First-principles data

Bi2 La7 N2 Sb1 in No. 139, As_Bi center, 1 out of 4 by DFT (PBEsol) -> substitution energy -0.2 eV